Computed values

With PET-OMat-S (machine-learned potential), we obtain for ordered In$_{0.4}$Ga$_{0.6}$P (No. 160) a bulk elastic modulus of 66 GPa.
Calculations on WSi$_{3}$C$_{4}$ (No. 215) with DFT (PBEsol) yield a bulk elastic modulus of 208 GPa.
With DFT-LDA, we obtain for GeSb$_{2}$SeTe$_{3}$ (No. 160) a bulk elastic modulus of 43 GPa.
Calculations on Ge$_{4}$SSe$_{2}$Te (No. 6) with DFT-LDA yield a bulk elastic modulus of 45 GPa.
Calculations on Ga$_{2}$In$_{3}$P$_{3}$As$_{2}$ (No. 44) with PET-OMAD-S (machine-learned potential) yield a bulk elastic modulus of 64 GPa.
With PET-OMAD-S (machine-learned potential), we obtain for TiZr$_{2}$Hf$_{3}$C$_{3}$N$_{3}$ (No. 157) a bulk elastic modulus of 222 GPa.
With SevenNet-0 (machine-learned potential), we obtain for Pd$_{3}$Ni$_{2}$MnGe$_{3}$ (No. 38) a bulk elastic modulus of 115 GPa.
With r2SCAN meta-GGA, we obtain for SnGeSi$_{2}$O$_{8}$ (No. 71) (remark: doubtful: two programs disagree under PBEsol) a bulk elastic modulus of 268 GPa.
With DFT (PBEsol), we obtain for Pb$_{2}$MoZrHf$_{2}$ (No. 71) a bulk elastic modulus of 109 GPa.
Calculations on Ba2Ca5 (C2/m) with PET-OMat-S (machine-learned potential) yield a bulk elastic modulus of 13 GPa.
Calculations on GaAl$_{2}$In$_{3}$Se$_{6}$ (No. 8) with PBE+D3(BJ) yield a bulk elastic modulus of 29 GPa.
Calculations on GaLiCs$_{2}$H$_{4}$F$_{2}$ (No. 12) with PET-MAD-S 1.6 (machine-learned potential) yield a bulk elastic modulus of 21 GPa.
With DFT (PBE), we obtain for ordered Cd$_{0.2}$Hg$_{0.8}$Te (No. 119) a bulk elastic modulus of 34 GPa.
Calculations on Ag$_{8}$Na$_{3}$KS$_{6}$ (No. 8) with PET-OMAD-S (machine-learned potential) yield a bulk elastic modulus of 40 GPa.
With r2SCAN meta-GGA, we obtain for ordered PbSe$_{0.5}$S$_{0.5}$ (No. 123) a bulk elastic modulus of 54 GPa.
With GFN1-xTB (tight binding), we obtain for In4GaAlN6 (P3m1) a bulk elastic modulus of 82 GPa.
With DFT-LDA, we obtain for cubic perovskite ZrBaO$_{3}$ a bulk elastic modulus of 175 GPa.
With SevenNet-0 (machine-learned potential), we obtain for Al$_{5}$Ni$_{4}$Co (No. 123) a bulk elastic modulus of 172 GPa.
Calculations on ordered Ta$_{0.5}$Nb$_{0.5}$P (No. 44) with DFT (PBE) yield a bulk elastic modulus of 198 GPa.
Calculations on BiSb$_{3}$Se$_{2}$Te$_{4}$ (No. 160) with PET-MAD-S 1.6+D3(BJ) (machine-learned potential) yield a bulk elastic modulus of 34 GPa.
Calculations on HfZrGa (Ima2) with PET-OMAD-S (machine-learned potential) yield a bulk elastic modulus of 106 GPa.
Calculations on La8O8TeSSe2 (C2/m) with SevenNet-0 (machine-learned potential) yield a bulk elastic modulus of 79 GPa.
With SevenNet-l3i5 (machine-learned potential), we obtain for PtPdGe$_{2}$ (No. 31) a bulk elastic modulus of 121 GPa.
Calculations on In2AlGaP3As (Cm) with r2SCAN meta-GGA yield a bulk elastic modulus of 75 GPa.
With Stillinger-Weber (force field), we obtain for Hg3Zn3Te5Se (P31m) a bulk elastic modulus of 50 GPa.
With DFT (PBEsol), we obtain for Al$_{2}$Ga$_{2}$GeO$_{8}$ (No. 12) a bulk elastic modulus of 169 GPa.
Calculations on AlYLuMg (No. 216) with PET-OMat-S (machine-learned potential) yield a bulk elastic modulus of 54 GPa.
Calculations on ordered Sn$_{0.25}$Si$_{0.75}$C (No. 215) with PET-OMAD-S (machine-learned potential) yield a bulk elastic modulus of 191 GPa.
With PBE+D3(BJ), we obtain for ScSbSe2Te (R3m) a bulk elastic modulus of 41 GPa.
Calculations on NaLiNb2O6 (R3) with DFT (PBE) yield a bulk elastic modulus of 78 GPa.
Calculations on NbTa$_{2}$B$_{2}$ (No. 127) with PET-OMat-S (machine-learned potential) yield a bulk elastic modulus of 252 GPa.
Calculations on ZnHgCdMgS$_{4}$ (No. 143) with PET-MAD-S 1.6 (machine-learned potential) yield a bulk elastic modulus of 61 GPa.